Simulation summary

According to MS1, Pb substituting for Sb in Rh4Zn3Sb in I4/mmm (1 in 4) (remark: doubtful: it includes the strain energy of another functional's geometry) has a substitution energy of 1.4 eV.
At the r²SCAN+SOC level, I incorporated on the Se sublattice (I_Se) in PtHf₆Se₂ in P31m, trigonal (substitution level 1/12) (remark: doubtful: it includes the strain energy of another functional's geometry) shows a substitution energy of 2.7 eV.
At the DFT (r2SCAN) level, Ga incorporated on the Al sublattice (Ga_Al) (site 1 of 6) in Al₆Cu₃Rh in P3m1, trigonal (substitution level 1/18) shows a substitution energy of 0.3 eV.
At the SevenNet-0 (machine-learned potential) level, Al substituting for Ga in PdGa in P213 (1 in 16) shows a substitution energy of -0.6 eV.
At the WC level, Al substituting for In (site 3 of 3) in In7GaAs8 in I-4m2 (1 in 14) (remark: doubtful: it includes the strain energy of another functional's geometry) shows a substitution energy of -0.6 eV.
According to PET-OMAD-S (machine-learned potential), Pt substituting for Rh in Sr5RhAg2 in P-1 (1 in 4) has a substitution energy of -1.4 eV.
According to DFT (r2SCAN), Pb substituting for Si (site 3 of 3) in Mg9Si5 in P63/m (1 in 10) has a substitution energy of 0.2 eV.
At the DFT (r2SCAN) level, S incorporated on the O sublattice (S_O) (site 1 of 2) in ScGe₂TaO₈ in I4̄m2, tetragonal (substitution level 1/32) shows a substitution energy of 4.4 eV.
At the DFT (r2SCAN) level, Sb incorporated on the Bi sublattice (Sb_Bi) in BiSnTi₄N₂ in P6̄m2, hexagonal (substitution level 1/4) shows a substitution energy of -0.7 eV.
At the DFT-PBEsol level, Li incorporated on the Al sublattice (Li_Al) in delafossite silver aluminium oxide in R3̄m, rhombohedral (substitution level 1/16) shows a substitution energy of 5.3 eV.
According to r²SCAN+rVV10, S substituting for Sb in SbAs3Te6 in P21/m (1 in 4) (remark: doubtful: it includes the strain energy of another functional's geometry) has a substitution energy of 1.3 eV.
At the DFT (r2SCAN) level, Ta incorporated on the Zr sublattice (Ta_Zr) (site 1 of 2) in Ti₂WZr₂C₅ in R3m, rhombohedral (substitution level 1/8) shows a substitution energy of 0.0 eV.
According to DFT (r2SCAN), Bi incorporated on the Sn sublattice (Bi_Sn) in SnHgSrBa in F4̄3m, cubic (substitution level 1/8) has a substitution energy of -0.5 eV.
According to r²SCAN+SOC, I incorporated on the Br sublattice (I_Br) (site 2 of 2) in BiInTl₂Br₆ in R3, rhombohedral (substitution level 1/18) has a substitution energy of 0.4 eV.
According to hybrid DFT (HSE06), Br incorporated on the S sublattice (Br_S) (site 1 of 2) in SnPbSSe in Cm, monoclinic (substitution level 1/9) (remark: doubtful) has a substitution energy of 0.2 eV.
At the PET-OMat-S (machine-learned potential) level, Na incorporated on the Fe sublattice (Na_Fe) (next to 4 Fe and 4 Si) in gupeiite (triiron silicide) (substitution level 1/24) shows a substitution energy of 3.3 eV.
According to DFT-PBEsol, Hg substituting for Ga (site 1 of 5) in InGa5P2As4 in Pmm2 (1 in 10) has a substitution energy of 1.5 eV.
At the PET-MAD-S 1.6 (machine-learned potential) level, Ti incorporated on the Nb sublattice (Ti_Nb) in VNbGe₂Sb₂ in P4mm, tetragonal (substitution level 1/4) shows a substitution energy of -0.3 eV.
At the hybrid DFT (HSE06) level, Sb incorporated on the Mg sublattice (Sb_Mg) (site 2 of 2) in ZnCdMg₆O₈ in Cmmm, orthorhombic (substitution level 1/12) shows a substitution energy of 8.1 eV.
According to DFT (LDA), P incorporated on the Se sublattice (P_Se) (3-fold site) in Bi₁₀Se₃ in R3̄m, rhombohedral (substitution level 1/12) (remark: doubtful: it includes the strain energy of another functional's geometry) has a substitution energy of 1.1 eV.
According to DFT-PBEsol, Cd incorporated on the In sublattice (Cd_In) in GaInSSe in P2/m, monoclinic (substitution level 1/8) has a substitution energy of 0.9 eV.
At the PET-MAD-S 1.6 (machine-learned potential) level, K substituting for Sr (14-fold site) in Sr3Mg2 in P4/mbm (1 in 24) shows a substitution energy of 0.4 eV.
At the DFT (r2SCAN) level, Bi incorporated on the Ru sublattice (Bi_Ru) in hexagonal perovskite Ru₂CaBa₃O₉ (substitution level 1/4) (remark: not the ground state) shows a substitution energy of 1.1 eV.
According to DFT-PBEsol, Sr incorporated on the K sublattice (Sr_K) (14-fold site) in PdK₅O₂I in P4/mmm, tetragonal (substitution level 1/20) has a substitution energy of -0.6 eV.